Simulation summary

At the DFT-HSE06 level, Sn8Bi2As3P (Pm) (remark: doubtful: it includes the strain energy of another functional's geometry) shows a formation energy per atom of 0.06 eV atom⁻¹.
At the PET-MAD-S 1.6+D3(BJ) (machine-learned potential) level, LuSc3C2F4 (Cm) (remark: doubtful: it relaxed to a cell whose proportions differ from the given one's by over 8%) shows a formation energy per atom of -2.74 eV atom⁻¹.
According to DFT-PBEsol, tetragonal Sr$_4$MgZn$_3$ (No. 139) has a formation energy per atom of -0.10 eV atom⁻¹.
At the DFT-HSE06 level, orthorhombic LaYNi$_2$Ge$_4$ (No. 38) (remark: doubtful: it includes the strain energy of another functional's geometry) shows a formation energy per atom of -0.81 eV atom⁻¹.
At the optPBE-vdW level, orthorhombic TaMoS$_4$ (No. 51) shows a formation energy per atom of -1.09 eV atom⁻¹.
According to TPSS, MgZnSnO4 (Imma) (remark: doubtful: it includes the strain energy of another functional's geometry) has a formation energy per atom of -1.98 eV atom⁻¹.
At the DFT-HSE06 level, triclinic Ga$_4$Al$_2$PSb$_3$As$_2$ (No. 1) shows a formation energy per atom of -0.35 eV atom⁻¹.
At the DFT-r2SCAN level, rhombohedral In$_3$Bi$_3$Se$_8$ (No. 166) shows a formation energy per atom of -0.47 eV atom⁻¹.
According to r2SCAN+SOC, tetragonal Pt$_5$Au (No. 123) (remark: doubtful: it includes the strain energy of another functional's geometry) has a formation energy per atom of 0.03 eV atom⁻¹.
According to TM, Co2In3AgCu4 (Amm2) (remark: doubtful: it includes the strain energy of another functional's geometry) has a formation energy per atom of 0.15 eV atom⁻¹.
According to PET-MAD-S 1.6+D3(BJ) (machine-learned potential), monoclinic Mo$_4$Se$_5$Te$_3$ (No. 8) has a formation energy per atom of -0.57 eV atom⁻¹.
At the MACE-MPA-0 (machine-learned potential) level, orthorhombic In$_5$As$_2$Sb$_3$ (No. 44) shows a formation energy per atom of -0.16 eV atom⁻¹.
According to vdW-DF3-opt2, orthorhombic Sc$_7$Rh$_2$Se$_2$ (No. 44) (remark: doubtful: it includes the strain energy of another functional's geometry) has a formation energy per atom of -1.03 eV atom⁻¹.
At the SevenNet-0 (machine-learned potential) level, orthorhombic Y$_3$Cu$_4$Si$_4$ (No. 71) shows a formation energy per atom of -0.65 eV atom⁻¹.
According to MACE-MPA-0 (machine-learned potential), hexagonal CrPt$_3$ (No. 194) has a formation energy per atom of -0.23 eV atom⁻¹.
According to rev-vdW-DF2, InSbTe2 (R-3m) (remark: doubtful: it includes the strain energy of another functional's geometry) has a formation energy per atom of -0.19 eV atom⁻¹.